At the r2SCAN+rVV10 level, GeKRbS₂Se (No. 12) shows a main component Vzz of the EFG tensor at Rb of 2.70 ×10²¹ V/m², a Rb-site field-gradient asymmetry parameter of 0.18, a Rb quadrupolar coupling magnitude of 8.72 MHz, a highest nuclear quadrupole resonance frequency of rubidium of 4.38 MHz, a main component Vzz of the EFG tensor at K of 0.99 ×10²¹ V/m² and a K-site field-gradient asymmetry parameter of 0.07. At the r²SCAN level, BaZnCr2O8 (R-3) shows a main component Vzz of the EFG tensor at Ba of 1.91 ×10²¹ V/m², a Ba-site field-gradient asymmetry parameter of 0.00, a Ba quadrupolar coupling magnitude of 10.9 MHz, a highest nuclear quadrupole resonance frequency of barium of 5.45 MHz, a main component Vzz of the EFG tensor at Zn of -0.36 ×10²¹ V/m² and a Zn-site field-gradient asymmetry parameter of 0.00. At the r²SCAN level, Al₉Mg₂Y (No. 166) shows a main component Vzz of the EFG tensor at Y of 4.72 ×10²¹ V/m², an Y-site field-gradient asymmetry parameter of 0.00, a main component Vzz of the EFG tensor at Mg of -0.07 ×10²¹ V/m², a Mg-site field-gradient asymmetry parameter of 0.00, a Mg quadrupolar coupling magnitude of 0.339 MHz and a highest nuclear quadrupole resonance frequency of magnesium of 0.102 MHz. At the r2SCAN+rVV10 level, Br₆LiTl₅ (No. 12) shows a main component Vzz of the EFG tensor at Li of 0.075 ×10²¹ V/m², a Li-site field-gradient asymmetry parameter of 0.12, a Li quadrupolar coupling magnitude of 0.072 MHz and a highest nuclear quadrupole resonance frequency of lithium of 0.036 MHz. According to r2SCAN+rVV10, BaSrPdSi (R3m) has a main component Vzz of the EFG tensor at Si of -0.63 ×10²¹ V/m² and a Si-site field-gradient asymmetry parameter of 0.00. At the r²SCAN level, B₄MgNi (No. 55) shows a main component Vzz of the EFG tensor at Mg of 0.38 ×10²¹ V/m², a Mg-site field-gradient asymmetry parameter of 0.69, a Mg quadrupolar coupling magnitude of 1.85 MHz, a highest nuclear quadrupole resonance frequency of magnesium of 0.515 MHz, a main component Vzz of the EFG tensor at Ni of 4.88 ×10²¹ V/m² and a Ni-site field-gradient asymmetry parameter of 0.53. According to r²SCAN, As₂PSr (No. 12) has a main component Vzz of the EFG tensor at Sr of 3.83 ×10²¹ V/m², a Sr-site field-gradient asymmetry parameter of 0.75, a Sr quadrupolar coupling magnitude of 28.3 MHz, a highest nuclear quadrupole resonance frequency of strontium of 4.48 MHz, a main component Vzz of the EFG tensor at As of -31.4 ×10²¹ V/m² and an As-site field-gradient asymmetry parameter of 0.55. At the r²SCAN level, La3CuGa (P21/m) shows a main component Vzz of the EFG tensor at Cu of 0.71 ×10²¹ V/m², a Cu-site field-gradient asymmetry parameter of 0.85, a Cu quadrupolar coupling magnitude of 3.76 MHz, a highest nuclear quadrupole resonance frequency of copper of 2.09 MHz, a main component Vzz of the EFG tensor at Ga of -1.44 ×10²¹ V/m² and a Ga-site field-gradient asymmetry parameter of 0.62. At the r²SCAN level, Sc8MgHf2 (C2/m) shows a main component Vzz of the EFG tensor at Mg of 0.15 ×10²¹ V/m², a Mg-site field-gradient asymmetry parameter of 0.72, a Mg quadrupolar coupling magnitude of 0.728 MHz, a highest nuclear quadrupole resonance frequency of magnesium of 0.202 MHz, a main component Vzz of the EFG tensor at Hf of 6.50 ×10²¹ V/m² and a Hf-site field-gradient asymmetry parameter of 0.82. According to r2SCAN+rVV10, C14H12N2NiO2 (P21/c) has a main component Vzz of the EFG tensor at N of -3.17 ×10²¹ V/m², a N-site field-gradient asymmetry parameter of 0.31, a N quadrupolar coupling magnitude of 1.57 MHz, a highest nuclear quadrupole resonance frequency of nitrogen of 1.30 MHz, a main component Vzz of the EFG tensor at Ni of -15.0 ×10²¹ V/m² and a Ni-site field-gradient asymmetry parameter of 0.70. According to r²SCAN, Rh₂SbY (No. 11) has a main component Vzz of the EFG tensor at Y of -3.22 ×10²¹ V/m², an Y-site field-gradient asymmetry parameter of 0.47, a main component Vzz of the EFG tensor at Sb of 9.34 ×10²¹ V/m², a Sb-site field-gradient asymmetry parameter of 0.02, a Sb quadrupolar coupling magnitude of 123 MHz and a highest nuclear quadrupole resonance frequency of antimony of 36.8 MHz. At the r²SCAN level, PdCu2Ga2 (C2/m) shows a main component Vzz of the EFG tensor at Pd of -4.49 ×10²¹ V/m², a Pd-site field-gradient asymmetry parameter of 0.27, a Pd quadrupolar coupling magnitude of 71.7 MHz, a highest nuclear quadrupole resonance frequency of palladium of 21.2 MHz, a main component Vzz of the EFG tensor at Cu of -1.52 ×10²¹ V/m² and a Cu-site field-gradient asymmetry parameter of 0.08.